Calculated properties

Ti$_2$CaSrO$_6$ [I-42m]; DFT (PBE) (remark: doubtful: it includes the strain energy of another functional's geometry); energy of mixing from SrTiO3 and CaTiO3 in the I4/mcm structure: 7.185 meV/atom